AgCu3Ga2 intermetallic [P3m1], on the lattice of AgCu3Al2
functional: DFT (PBEsol)
mean density of states in a window of roughly ±0.2 eV centred on EF: 0.292 states/eV per atom
unscreened plasma energy averaged over polarisation directions: 8.158 eV
intraband plasma energy for polarisation parallel to the basal plane: 8.304 eV
c-axis Drude plasma frequency: 7.859 eV
⟨ρλ⟩ (orientational average): 8.071 10⁻¹⁶ Ω m²
basal-plane ρλ: 7.456 10⁻¹⁶ Ω m²

Li1 S1 Se1 Tl1 [I212121]
functional: DFT (r2SCAN)
remark: without LO-TO splitting
highest phonon wavenumber at q = 0 (without LO–TO splitting): 361 cm-1